Computed values

BaMnAlF7 (No. 15)
functional: HSE06, on the structure from r2SCAN+U, of the electrons alone, at long wavelengths
birefringence Δn: 0.005
refr. index: 1.493

Ga (elemental gallium) (No. 166)
functional: DFT-r2SCAN
E_form: 0.10 eV atom⁻¹

LiTlS2 (No. 122)
functional: r2SCAN+rVV10
E_form: -0.75 eV atom⁻¹

fergusonite lanthanum orthoniobate
functional: DFT-r2SCAN
E_form: -3.44 eV atom⁻¹

Na6Zn5Mo11N22 (No. 156)
functional: r2SCAN+rVV10, from the optical spectrum
plasma frequency of the Drude term: 2.90 eV

Ca2Y6SbSe7 (No. 166)
functional: DFT-r2SCAN
cell volume per atom: 25.1 A^3/atom

MgTa3N4 (P63/mmc), (10-11) surface
functional: DFT-r2SCAN
E_surf: 2.48 J m-2

h-yttrium indate
functional: DFT-r2SCAN
modulus of elasticity in shear: 64 GPa
Young's modulus: 170 GPa